Simulation summary

Formula & System & Functional & Remark & Electron affinity [eV] \\
\hline
In2Ga2SSe3 & sheet, in-plane strain: -0.75%, biaxial & RPBE & doubtful & 3.66 \\
SnGeSe2 & sheet & rev-vdW-DF2 & - & 4.12 \\
GaTe & sheet & PBE+D3(BJ) & - & 3.82 \\
BiTeI & sheet, in-plane strain: +1.5%, biaxial & PBEsol+D3 & doubtful & 4.22 \\